Calculated properties

compound & case & method & remark & O 1s core-level binding energy shift relative to the O average in the defect-free film [eV] \\
\hline
amorphous InGaZnO$_4$ & O atom (of a hydroxyl; neighbours In at 2.05 Å (which has 5 O), In at 2.15 Å (6 O); H at 0.999 Å; 1.0 Å from the defect) at an O vacancy holding two H (charge +2; as one H on metal and a hydroxyl; the missing O was bonded to 3 In and 1 Zn; nearest metals Zn at 1.7 Å, In at 2.2 Å, In at 2.3 Å, In at 2.5 Å and Zn at 3.0 Å) & HSE06 ΔSCF on r²SCAN geometries & a learned potential made the glass; without the cell's charged background, about 0.2 eV higher per unit of positive charge & 0.46 \\